a-InGaZnO4, Zn atom (neighbours O at 1.92, 1.94, 2.02 and 2.03 Å; nearest metal Ga at 3.06 Å; 2.67 Å from the defect) at interstitial H (charge +1; as a hydroxyl; nearest metals Zn at 2.5 Å, Zn at 2.5 Å, In at 2.6 Å, Zn at 2.7 Å and Ga at 3.1 Å); HSE06 on r2SCAN geometries (remark: such values missed their lab check; a learned potential made the glass; includes a lasting rearrangement of the glass); ⁶⁷Zn quadrupolar coupling constant C_Q: 23.7 MHz; η (EFG): 0.57